First-principles data

PET-OMat-S (machine-learned potential) predicts that Ca4Ag2AuBi (R-3m) has an atomic volume of 26.7 Å3/atom. optPBE-vdW predicts that the (001) surface of Nb2B3 (Cmcm) (9.3 Å film) has an average DOS within approximately ±0.2 eV of the Fermi level of 0.309 states/eV per atom. DFT (PBEsol) gives a Sn-on-Ge substitution in tetragonal La$_2$Ir$_4$GeAs$_3$ (P$\bar{4}$m2) (substituted fraction x = 1/4) an average DOS within approximately ±0.4 eV of the Fermi level of 0.533 states/eV per atom. r2SCAN+D3(BJ) gives a neutral vacant S site (next to 2 Cu and 2 Zr) in a sheet of Cu$_2$ZrS$_3$ (36-site supercell) (remark: doubtful) a conduction band minimum below the vacuum level of 4.62 eV.